DFT results

| compound | space group | case | theory | remark | result |
|---|---|---|---|---|---|
| HfNb$_{2}$MoAs$_{4}$ | Pmm2 | - | LDA | doubtful: it includes the strain energy of another functional's geometry | formation energy -0.66 eV per atom |
| C14 TaCo2 | P63/mmc | +3.6% biaxial strain in the (10-10) plane, other dimensions held | PET-OMat-S (machine-learned potential) | - | energy relative to the unstrained cell 46.56 meV/atom; mean in-plane stress, positive in tension 15.21 GPa |